Calculated properties

- LuAlHF5 (I4mm): PBEsol (remark: doubtful: the cell and its end members may not have kept one structure) mixing energy relative to LuAlF6 and LuAlH6 in the Fm-3m structure 0.217 meV atom⁻¹